According to hybrid DFT (HSE06), rutile-type palladium(II) fluoride has a computed band gap of 3.20 eV.
According to DFT (r2SCAN), NiMo2O7 (C2/c) (remark: the magnetic order is undecided) has a net magnetic moment of 0.20 μB per atom.
According to DFT (r2SCAN), K2MnO2 (Ibam) has a lead of parallel spins over the best other order of -145 meV per magnetic atom.
According to r2SCAN+rVV10, SrLu2Te4 (#12) has a formation energy of -1.68 eV per atom.
At the DFT (r2SCAN) level, Mn2Rh4Se3S5 (#6) shows a net magnetic moment of 0.00 μB per atom.
At the DFT (r2SCAN) level, YGa2 (#191) shows a net magnetic moment of 0.00 μB per atom.
At the r2SCAN+rVV10 level, CaAl2Si2-type BaMg2As2 shows a formation energy of -1.15 eV per atom.
At the DFT (r2SCAN) level, RbMnN2 (#227) shows a formation energy of -0.34 eV per atom.
According to DFT (r2SCAN), Be3B2O6 (#8) has a shear modulus of 158 GPa and a Young's modulus of 378 GPa.
According to DFT (r2SCAN), Lu2NiPb2 (#12) has a formation energy of -0.42 eV per atom.
According to DFT (r2SCAN), Lu2Au2Al (#71) has a computed band gap of 0.00 eV.
According to r2SCANh, MnF4 (I41md) has a computed least direct gap of 3.50 eV and a density of 3.85 g/cm³.
According to DFT (r2SCAN), PaIr3 (Pm-3m) has a density of 20.00 g/cm³, an energy above competing phases of -222 meV/atom, a cohesive energy of 7.83 eV/atom and a states at Fermi level of 0.42 per eV per atom.
At the DFT (r2SCAN) level, ordered Sc0.75In0.25N (#221) shows a formation energy of -1.57 eV per atom.
According to DFT (r2SCAN), W9B4P4 (#115) (spin polarization neglected) has a formation energy of -0.28 eV per atom.
At the r2SCAN+rVV10 level, MnZnSb (#11) shows a density of 7.24 g/cm³, an energy above competing phases of 34 meV/atom, a cohesive energy of 2.78 eV/atom and a states at Fermi level of 0.39 per eV per atom. When MnZnSb (ZrSiSe type, P4/nmm) is measured, the density is 7.11 g/cm³ (refined occupancies Mn 0.889, Zn 0.942, X-ray diffraction).
At the r2SCAN+rVV10 level, KTlPb2S3 (#5) shows a volume of 29.6 Å³ per atom.
At the r2SCAN+rVV10 level, beta-Pd2As (spin polarization neglected) shows a formation energy of -0.37 eV per atom.
According to r2SCAN+U, with Eu²⁺ and U = 5 eV, EuBe(BF4)F3 (R3m) has a position of the lowest empty 4f level by r2SCAN+U of 14.1 eV and a position of the highest filled 4f level by r2SCAN+U of 3.2 eV.
According to DFT (r2SCAN), HfCoAl (#62) has a density of 9.61 g/cm³, an energy above competing phases of 40 meV/atom, a cohesive energy of 5.38 eV/atom and a states at Fermi level of 0.58 per eV per atom.
At the DFT-PBE level, Gd2MgSiO6 (#14) shows a largest atomic moment of 6.80 μB, a magnetisation of 0.00 T and a lead of parallel spins over the best other order of -3 meV per magnetic atom.
At the DFT (r2SCAN) level, MgBe2H6 (#15) shows a net magnetic moment of 0.00 μB per atom.
At the r2SCAN+rVV10 level, YbLu2Te4 (R-3m) shows a density of 7.64 g/cm³, an energy above competing phases of 53 meV/atom and a cohesive energy of 4.64 eV/atom.
According to r2SCAN+U, Y2FeRuO7 (Imma) has a density of 5.70 g/cm³, an energy above competing phases of -9 meV/atom and a states at Fermi level of 0.01 per eV per atom.
At the DFT (r2SCAN) level, NbBeB (#194) shows a bulk modulus of 235 GPa.
According to hybrid DFT (HSE06), Ba2Sn (#225) has a computed band gap of 0.53 eV.
At the DFT (r2SCAN) level, β-manganese dioxide shows a density of 5.25 g/cm³, an energy above competing phases of -101 meV/atom and a cohesive energy of 4.98 eV/atom. Experimentally, it has a density of 5 g/cm³ (pyrolusite (beta, rutile type), approximate value) and a cohesive energy of 4.4716 eV per atom (tetragonal, 0 K).
According to DFT (r2SCAN), Cs2KRuF6 (#225) has a formation energy of -2.66 eV per atom.
At the DFT (r2SCAN) level, Pb3O(OH)2I2 (#12) shows a net magnetic moment of 0.00 μB per atom.
At the DFT (r2SCAN) level, LiSr5Si2Bi (#62) shows a volume of 32.6 Å³ per atom.
At the DFT-PBE level, Sc2CoSi2 (#12) shows a formation energy of -0.84 eV per atom.
According to DFT (r2SCAN), Ca3MnFe2O8 (#31) has a bulk modulus of 155 GPa.